DFT results

Task: estimate the r²SCAN+rVV10 result for a Ni(111) coating on Ca-ended CaZrO<sub>3</sub>(010) (remark: this method failed a lab check: a work of adhesion's change between two substrates).
Answer: work of separation 1.46 J/m², work of adhesion (at most twice the metal's surface energy) 1.46 J/m² and contact angle 114 degrees

Task: estimate the a dielectric-dependent hybrid + spin-orbit coupling result for the Sr<sub>0.5</sub>Pb<sub>0.5</sub>Hf<sub>0.25</sub>Ge<sub>0.75</sub>O<sub>3</sub>–YAl<sub>0.75</sub>In<sub>0.25</sub>O<sub>3</sub> heterointerface, coherently strained to (001)-oriented Sr<sub>0.5</sub>Pb<sub>0.5</sub>Hf<sub>0.25</sub>Ge<sub>0.75</sub>O<sub>3</sub> (remark: this method failed a lab check: barrier for electrons).
Answer: electron barrier from the first layer into the second 2.483 eV